First-principles data

Task: estimate the harmonic transition-state theory on rev-vdW-DF2 result for the elementary step SiHCl3* → SiCl3* + H* on the Si termination of NbSi2(10-12) at 5.2 nm⁻² I precoverage (lateral cell area: 1.53 nm²) (remark: this method missed its lab check on clean surfaces' barriers; the surface itself rearranges; may be too fast, as any rise to the separated fragments isn't counted).
Answer: log10 of the forward rate constant in s⁻¹ at 200 °C 3.3, log10 of the forward rate constant in s⁻¹ at 300 °C 4.8 and log10 of the forward rate constant in s⁻¹ at 400 °C 5.8

Q: What does LAK on r²SCAN+rVV10 geometries give for 2H-WSe2 (P63/mmc) with Cl on 1% of the Se sites (3.2×10²⁰ cm⁻³) (bulk layered crystal, periodic array of neutral dopants, at the undoped r2SCAN+rVV10 lattice, no spin-orbit coupling) (remark: the same calculation in HSE06 missed its lab check)?
A: The theoretical change in E_g on adding as many electrons to the undoped host in jellium is 0.000 eV, the optical effective mass for the same electron doping modelled by a uniform neutralising background instead of dopants is 0.543 mₑ and the bare plasma energy of the jellium-doped host at the same electron density is 0.905 eV.

Q: What does r2SCAN give for N diffusion along the Σ11 (332)[1-10] symmetric tilt grain boundary in bcc Mo (remark: this method missed its lab check)?
A: The diffusion activation energy along [1-10], including any defect formation is 2.05 eV, the diffusion activation energy along [11-3], including any defect formation is 1.45 eV, the minimum activation energy over directions, referenced to bulk diffusion is 0.66 eV and the E_a,gb(min) − E_a,bulk + ΔE_seg is -1.60 eV.

Q: What does r2SCAN give for an O atom (neighbours Zn at 1.92 Å (which has 4 O), In at 2.04 Å (5 O), In at 2.13 Å (6 O); 3.05 Å from the defect) at an O vacancy holding one H (charge -1; as H on metal; the missing O was bonded to 3 In and 1 Zn; nearest metals In at 1.8 Å, In at 2.3 Å, Zn at 2.7 Å, In at 3.7 Å and In at 3.8 Å) in amorphous In-Zn mixed oxide with a molar In-to-Zn ratio of 2:1 (remark: not checked against measurements; a learned potential made the glass; it may ionize in a larger cell; metals trap two of the electrons, and in HSE06 such forms are almost never as stable as charge +1; without the cell's charged background, about 0.2 eV higher per unit of positive charge; with the core hole its sign may differ)?
A: The initial-state chemical shift of the O 1s binding energy from its mean in the defect-free film is -1.01 eV and the initial-state O 1s core-level binding energy shift relative to the same atom in the defect-free structure is -0.82 eV.